DFT results

formula	space group	case	theory	remark	E_surf [J/m²]
Hf6CN5	Cmmm, #65	(010) surface plane, 6.8 Å slab	WC	doubtful: it includes the strain energy of another functional's geometry	1.65
rubidium potassium cadmium arsenide RbKCd2As2	P-3m1, #164	(11-20) surface plane, 9.0 Å slab	r2SCAN	-	0.47
HfZrCu6	R-3	(11-20) surface, 3.7 Å film	r2SCAN	-	2.00
VW3Cr4 intermetallic	P4/mmm, #123	(110) surface plane, 4.2 Å slab	r2SCAN+rVV10	-	3.71
SrAu2Sn2 intermetallic	P4/nmm, #129	(100) surface plane, 4.6 Å slab	rMS-RPBEl	doubtful: it includes the strain energy of another functional's geometry	0.56
magnesium vanadium gallium carbide MgV4GaC2	P-6m2, #187	(11-20) surface plane, 5.8 Å slab	r2SCAN+D3(BJ)-ATM	-	2.89
NiAs-type MgTe	P63/mmc	(11-20) surface, 6.3 Å film	LDA	doubtful: it includes the strain energy of another functional's geometry	0.63
Pd4Au7 intermetallic	P-1, #2	(100) surface plane, 9.6 Å slab	EAM (force field)	-	1.40
calcium zinc silicide CaZnSi	P63/mmc, #194	(11-20) surface plane, 10.4 Å slab	r2SCAN+rVV10	-	1.40
La2Cu2Ga intermetallic	P4/mbm, #127	(101) surface plane, 7.0 Å slab	PBEsol	-	1.10
ScHfAg intermetallic	Pnma, #62	(001) surface plane, 6.0 Å slab	LDA	doubtful: it includes the strain energy of another functional's geometry	2.46
hafnium zirconium carbide Hf4ZrC5	I4/m, #87	(001) surface plane, 9.2 Å slab	PBEsol	-	1.97